First-principles data

Crystal; Symmetry; System; Theory; Remark; Result
orthorhombic NiSn₂; #58; -; hybrid DFT (HSE06); doubtful: it relaxed to a cell whose proportions differ from the given one's by over 8%; density of states within about 0.2 eV of the Fermi level 0.316 states/eV per atom
TiW2CN2; P3m1; -; LAK; -; density of states within about 0.2 eV of the Fermi level 0.351 states/eV per atom
tetragonal Ag₂AlBaMg; #119; -; AM05; -; density of states within about 0.2 eV of the Fermi level 0.562 states/eV per atom
Ni2B; I4/mcm; at 8 GPa; DFT-PBEsol; -; density of states within about 0.2 eV of the Fermi level 0.591 states/eV per atom
tetragonal CuLaP₂; #119; lattice fixed to that of YCuP₂; PBEsol+SOC; -; density of states within about 0.2 eV of the Fermi level 0.231 states/eV per atom
B19 AuCd; -; -; HLE17; -; "density of states within about 0.2 eV of the Fermi level 0.278 states/eV per atom; mean Fermi velocity 13.59 10⁵ m/s"
rhombohedral CGeSi₆; #160; P = 10 GPa; MS1; -; density of states within about 0.2 eV of the Fermi level 0.025 states/eV per atom
monoclinic CGe₇; #8; -; hybrid DFT (HSE06); -; density of states within about 0.2 eV of the Fermi level 0.029 states/eV per atom